According to GW (G0W0@r²SCAN), the barium strontium titanium oxide Ba7SrTi8O24 in I4mm has a calculated E_gap of 3.54 eV.
At the r²SCAN+rVV10 level, AgSe2Br in P21/c shows a calculated E_gap of 1.53 eV.
According to HSE06, Cm6TeO12 in R-3 has a calculated E_gap of 3.09 eV.
According to r2SCAN, the lanthanum scandium silicide La2Sc3Si4 in Pnma has a calculated E_gap of 0.00 eV.
According to r2SCAN, the Sc-Pt-Zn compound Sc2Pt2Zn in P4/mbm has a calculated E_gap of 0.00 eV.
At the HSE06 level, Ti(NO3)4 (titanium nitrate) in P21/c shows a calculated E_gap of 4.69 eV.
According to HSE06, C9H8Cl2O in P21/c has a calculated E_gap of 3.75 eV.
At the HSE06 level, AlAsO4 in I-4 shows a calculated E_gap of 6.61 eV.
According to HSE06, C10H10Br2Cl4CuN2 in C2/c has a calculated E_gap of 2.99 eV.
At the HSE06 level, the barium zirconium osmium oxide Ba4ZrOs3O12 in R-3m shows a calculated E_gap of 1.18 eV.
At the r²SCAN+rVV10 level, the barium neptunium chloride BaNpCl6 in R-3 shows a calculated E_gap of 1.80 eV.
At the HSE06 level, AgPH2S4 in P1 shows a calculated E_gap of 3.55 eV.
According to r2SCAN, the titanium tin boride Ti3SnB in P63/mmc has a calculated E_gap of 0.00 eV.
At the HSE06 level, Pd3Se2S in P42/mbc shows a calculated E_gap of 1.11 eV.
At the HSE06 level, Rh2NiGe in Fmmm shows a calculated E_gap of 0.00 eV.
According to HSE06, Rb3AmP2O8 in P-3m1 has a calculated E_gap of 3.51 eV.
At the HSE06 level, the lithium plutonium iodide LiPuI4 in P2/m shows a calculated E_gap of 2.72 eV.
At the HSE06 level, PtKPS4 in I4/mcm shows a calculated E_gap of 2.79 eV.
According to HSE06, the rubidium lanthanum molybdenum oxide RbLaMo2O8 in P4/nnc has a calculated E_gap of 5.31 eV.
According to r2SCAN, Cr8Cu3GeS16 in R3m has a calculated E_gap of 0.00 eV.
At the HSE06 level, FrCoTaO2F4 in C2 shows a calculated E_gap of 4.45 eV.
At the r2SCAN level, the thallium gold oxide Tl3AuO6 in P-1 shows a calculated E_gap of 0.00 eV.
At the r²SCAN+rVV10 level, C20H19F in P-1 shows a calculated E_gap of 3.14 eV.
According to HSE06, the barium strontium manganese sulfide BaSrMnS3 in Pnma has a calculated E_gap of 2.77 eV.